First-principles data

crystal & space group & case & method & result \\
\hline
MoW$_2$S$_6$ & Cm & under biaxial strain of +1.2% in the (001) plane & PBE+D3(BJ) & a 12.32 angstrom; b lattice parameter 3.194 angstrom; lattice parameter c 9.469 angstrom; crystal density 6.852 g cm⁻³; mean distance to the closest neighbouring atom 2.402 angstrom; shortest W–X distance (X in the first shell) 2.395 angstrom \\
AlB$_2$N$_3$ & Amm2 & at 2 gigapascals & PBE+D3(BJ) & a 6.351 angstrom; b lattice parameter 2.690 angstrom; lattice parameter c 14.42 angstrom; crystal density 2.444 g cm⁻³; mean distance to the closest neighbouring atom 1.543 angstrom; shortest N–X distance (X in the first shell) 1.357 angstrom \\
ordered Mg$_{0.375}$Zn$_{0.625}$O & Imm2 & under biaxial strain of -0.75% in the (010) plane & DFT (PBE) & a 6.539 angstrom; b lattice parameter 7.969 angstrom; lattice parameter c 7.842 angstrom; crystal density 4.290 g cm⁻³; mean distance to the closest neighbouring atom 1.963 angstrom; shortest O–X distance (X in the first shell) 1.948 angstrom \\
SnLi$_2$N$_2$ & P-3m1 & +1% axial strain in the [0001] direction & DFT (PBEsol) & a 3.253 angstrom; lattice parameter c 5.495 angstrom; crystal density 5.296 g cm⁻³; mean distance to the closest neighbouring atom 2.094 angstrom; shortest N–X distance (X in the first shell) 2.055 angstrom; maximum first-shell N–neighbour separation r$_{max}$ 2.250 angstrom \\